Simulation summary

We ran r²SCAN on rhombohedral BiFeO3 in R3c and found that its spontaneous weak-ferromagnetic magnetisation μ_0M is 7.8 mT.